CoPtGeSi (Pmm2) by DFT-PBE => ρ 10.56 g/cm^3, avg. NN distance rNN 2.388 angstrom, unit-cell parameter c 5.012 angstrom, average Pt-site bond length (10 nearest neighbors) 2.684 angstrom
Hf2S3Se (P3m1) by PBE+D3(BJ) => ρ 6.684 g/cm^3, avg. NN distance rNN 2.575 angstrom, cell parameter a 3.534 angstrom, unit-cell parameter c 12.22 angstrom, average Hf-site bond length (6 nearest neighbors) 2.587 angstrom
ordered Cs0.5Li0.5BiO3 (R32) by DFT-PBEsol => ρ 7.441 g/cm^3, avg. NN distance rNN 2.215 angstrom, cell parameter a 5.837 angstrom, unit-cell parameter c 14.84 angstrom, average Cs-site bond length (3 nearest neighbors) 2.794 angstrom
Ni (Fm-3m), -0.75% uniaxial strain along [110] by DFT-PBEsol => ρ 9.407 g/cm^3, avg. NN distance rNN 2.431 angstrom, shortest Ni–neighbor distance in the first coordination shell 2.431 angstrom, first-shell Ni bond distance (max.) 2.450 angstrom, mean transverse normal strain 0.213 % [measured: unstrained Ni (Fm-3m): density = 8.91 g/cm³ (300 K, bulk)]